Relaxed structures from a DFT study of a free-standing (110) film of 6 cation layers cut from tetragonal (P42/nmc) HfO2; indexed on a 3.6 × 3.6 × 5.2 Å cell, at -1.5% biaxial strain, bare

They can include metastable forms, forms that only their symmetry keeps from distorting, and reference structures, such as a clean host or a free molecule. Many lattices were held, and may come from another functional. Learned potentials proposed many of the starting structures, and made any amorphous part.

A film (12 Hf and 24 O atoms), relaxed in r2SCAN+rVV10:
36
Lattice="4.9664 0 0 0 5.0797 0 0 0 29.4" pbc="T T F"
O 3.569 4.862 6.99
O 1.06 2.135 7.201
Hf 4.811 3.608 7.888
Hf 2.357 0.934 8.132
O 3.583 2.382 8.754
O 1.265 4.466 9.053
O 3.755 4.815 9.609
O 1.436 1.784 9.948
Hf 2.654 3.333 10.501
Hf 0.181 0.541 10.883
O 3.913 2.074 11.405
O 1.229 4.054 11.824
O 3.7 4.476 12.226
O 1.031 1.38 12.658
Hf 4.763 2.938 13.163
Hf 2.283 0.107 13.569
O 3.512 1.662 14.066
O 1.227 3.632 14.519
O 3.726 4.065 14.881
O 1.44 0.955 15.334
Hf 2.67 2.509 15.831
Hf 0.19 4.759 16.237
O 3.921 1.237 16.742
O 1.252 3.22 17.174
O 3.723 3.642 17.576
O 1.039 0.543 17.996
Hf 4.771 2.076 18.517
Hf 2.298 4.363 18.899
O 3.516 0.833 19.452
O 1.196 2.882 19.792
O 3.686 3.23 20.347
O 1.369 0.234 20.646
Hf 2.596 1.682 21.268
Hf 0.142 4.088 21.512
O 3.893 0.481 22.199
O 1.384 2.834 22.41
